Simulation summary

- VRhSb in F-43m: r2SCAN meta-GGA centroid of the occupied rhodium d states -3.41 eV